Simulation summary

Task: estimate the DFT-r2SCAN result for Ti3MnIr4 in P4/mmm.
Answer: volume 14.8 Å³ per atom